Calculated properties

Compound & Symmetry & Theory & Remark & Mean hole mass in HSE06 [mₑ] \\
\hline
RuSbS & P2$_{1}$/c & HSE06 with spin-orbit coupling where it matters, averaged at 300 K, over all directions & - & 0.65 \\
InBiSe & Pnma & HSE06 with spin-orbit coupling where it matters, averaged at 300 K, over all directions & - & 0.28 \\
wurtz-kesterite ZnAg$_{2}$SiS$_{4}$ & - & HSE06 with spin-orbit coupling where it matters, averaged at 300 K, over all directions & - & 1.12 \\
stannite-type SnCdCu$_{2}$Te$_{4}$ & - & HSE06 with spin-orbit coupling where it matters, averaged at 300 K, over all directions & - & 0.42 \\
CdP$_{4}$ & P2$_{1}$/c & HSE06 with spin-orbit coupling where it matters, averaged at 300 K, over all directions & - & 0.26 \\
BaSc2Te4 & Pnma & HSE06 with spin-orbit coupling where it matters, averaged at 300 K, over all directions & - & 0.38 \\
AlZnAsS & Pmn2$_{1}$ & HSE06 with spin-orbit coupling where it matters, averaged at 300 K, over all directions & - & 0.41 \\
AgDySe$_{2}$ & I4$_{1}$md & HSE06 with spin-orbit coupling where it matters, averaged at 300 K, over all directions & without spin-orbit coupling & 0.47 \\
In$_{4}$Cu$_{3}$AgSe$_{8}$ & P1 & HSE06 with spin-orbit coupling where it matters, averaged at 300 K, over all directions & - & 0.70 \\
Zn2Sn2Sb3P & C2 & HSE06 with spin-orbit coupling where it matters, averaged at 300 K, over all directions & - & 0.19 \\